Simulation summary

Crystal, Case, Theory, Remark, Result
amorphous InGaZnO4 quenched at 3 K/ps, "O atom (bonded to 3 In; 3.68 Å from the defect) at an O vacancy (charge 0; the missing O was bonded to 1 In, 1 Ga and 1 Zn; nearest metals Ga at 1.5 Å, Zn at 1.8 Å, In at 1.8 Å, In at 3.4 Å and Zn at 3.4 Å)", r²SCAN, not checked against measurements; a learned potential made the glass; with the core hole its sign may differ, initial-state O 1s binding-energy shift (relative to its element's mean in the defect-free film) -0.68 eV; initial-state O 1s binding-energy shift (relative to the same atom without the defect) 0.04 eV
AlN(10-10) with one NH2 adsorbed at each top-layer Al site and one H at each top-layer N site, "F atom (in F5W; bonded to W; accepting 2 H bonds from N; one of 4 alike) of the adsorbed product of the step N-H* + WF6 → N-WF5* + HF, θ = 1.08 nm⁻²", HSE06 ΔSCF on r²SCAN+rVV10 geometries, not checked against measurements; the product may have lower forms, core-level F 1s binding-energy shift (relative to F bonded to W in gaseous WF6) -4.81 eV
lone W adatom on H/Si(111) with every first-layer Si atom bearing one H, surface reactions not excluded, r²SCAN+rVV10, "this method missed its lab check; it reacts with the surface, and a lower structure may well be missing", binding energy against the free atom (positive if bound) 4.70 eV
amorphous In-Ga-Zn oxide (In:Ga:Zn = 1:1:2), "O atom (bonded to 2 In and 2 Zn; 3.18 Å from the defect) at interstitial H (charge -1; as H on metal; nearest metals Zn at 1.7 Å, Zn at 1.8 Å, Ga at 2.2 Å, Zn at 2.9 Å and Zn at 3.1 Å)", LAK on r²SCAN geometries, such values missed their lab check; a learned potential made the glass; usually not the lowest form at this charge; includes a lasting rearrangement of the glass, quadrupole coupling C_Q of ¹⁷O 1.63 MHz